the oxygen vacancy with an added hydrogen atom near the interface of amorphous HfO$_{2}$ deposited on monolayer WS$_{2}$ (distance from interface 1 into the amorphous HfO$_{2}$: 1.1 Å) was studied in HISS (remark: one site in one model; the passivant doesn't stay bonded at the defect; includes a wider rearrangement of the stack; the same calculation in HSE06 missed its lab check), where its +3/+1 transition energy above the valence-band top of single-layer WS$_{2}$ equals 2.06 eV.